Computed values

compound; symmetry; functional; remark; ΔE_mix vs. P-3m1 TiSe2 and P-3m1 ZrSe2 [meV per atom]
trigonal ordered Zr0.75Ti0.25Se2; P-3m1; LDA; doubtful: it includes the strain energy of another functional's geometry; 16.97